cubic tantalum carbide (TaC) (Fm-3m), C-site Bi (Bi_C) by r2SCAN meta-GGA => Bader charge on Bi -0.76 e, local magnetic moment on Bi 0 Bohr magnetons, relaxation volume 23.5 Å³, shortest Bi-Ta interatomic distance 2.56 angstrom, shortest Bi-C interatomic distance 3.17 angstrom